{"compound": "orthorhombic Ge3Si11", "space_group": "Imm2", "system": "3 GPa", "method": "PBE", "volume [Å3/atom]": 20.4}